Simulation summary

[r2SCAN] RhPt2Zn [I4/mmm]: lattice constant a = 3.879 Å, lattice constant c = 7.702 Å, density = 16.00 g/cm³, mean distance to the nearest neighbour = 2.733 Å, shortest distance between two atoms = 2.733 Å
[r2SCAN] BaScAuS3 [Cmcm], Zn substituting for Au, 1 in 6: lattice constant a = 3.981 Å, lattice constant b = 13.66 Å, lattice constant c = 10.04 Å, mean distance from the doped site to its 4 nearest neighbours = 2.307 Å, change in volume per atom = -0.586 %
[r2SCAN] PbSn3Te4 [Cmmm], Cu atom occupying a Sn lattice site (CuSn) (site 1 of 2), 1 in 12: lattice constant a = 8.976 Å, lattice constant b = 12.91 Å, lattice constant c = 4.536 Å, mean distance from the doped site to its 6 nearest neighbours = 3.073 Å, change in volume per atom = -0.377 %
[r2SCAN] ordered MoS0.5SeTe0.5, P atom occupying a Se lattice site (PSe) (site 2 of 2) in a sheet, 1 in 12: lattice constant a = 3.343 Å, lattice constant b = 5.780 Å, height between the outermost atoms = 3.590 Å, mean distance from the doped site to its 3 nearest neighbours = 2.395 Å, change in area per atom = 0.205 %